[DFT-r2SCAN] alpha-quartz silicon(IV) oxide in P3221, trigonal, C_Si–N_O, charge -1, C1 symmetry, local vibrational mode: the highest of 4, shared by the defect's C and N (remark: its lab check passed, but had no case like this; the structure may be metastable in r2SCAN): vibrational frequency in the harmonic approximation = 1450 cm^-1, localised-mode wavenumber in the harmonic approximation for ¹⁵N rather than ¹⁴N on the defect's N site = 1422 cm^-1, ω_harm (¹²C → ¹³C at the defect's C) = 1434 cm^-1
[rev-vdW-DF2] Si(100)-(2×1) with 0.5 ML NH2 and 0.5 ML H (one of each on every dimer, NH2 all on one side of the row), band of the rock of CH3 bonded to Si (the 3rd highest in wavenumber of 3 such; 2 modes per cell) at the reacting site after the step N-H* + SiMe3(NMe2) → N-SiMe3* + HNMe2, cell area 1.2 nm² (remark: the product may have lower forms): intensity-weighted band center in the harmonic approximation = 653 cm^-1